When TiPbF6 [Fm-3m, #225] (+1.5% uniaxial deformation along [001]) is calculated with r2SCAN, the lowest optical phonon at the zone centre (negative if imaginary) is -27.21 cm⁻¹, the mean electronic relative permittivity is 2.367, the long-wavelength refractive index (mean over directions) is 1.538 and the birefringence (extraordinary less ordinary index) is -0.002. We ran PBEsol on GaIrMgSr [R3m, #160] and found that its lowest optical phonon at the zone centre (negative if imaginary) is 79.68 cm⁻¹, its resistivity from phonons at 300 K (in the basal plane) is 22.95 μΩ cm, its resistivity from phonons at 300 K (along c) is 151.4 μΩ cm, its electron-phonon coupling constant λ is 0.532 and its electrons' mean free path at 300 K is 5.170 nm. When SnInAlSrO6 [R3, #146] ((11-20) biaxial strain, ε_∥ = +2%, ε_⊥ = 0) is calculated with r2SCAN, the lowest optical phonon at the zone centre (negative if imaginary) is 91.98 cm⁻¹, the mean electronic relative permittivity is 3.198 and the long-wavelength refractive index (mean over directions) is 1.788. We ran MACE-MPA-0 (machine-learned potential) on AgCo2Sc [P4/mmm, #123] and found that its lowest optical phonon at the zone centre (negative if imaginary) is 88.73 cm⁻¹.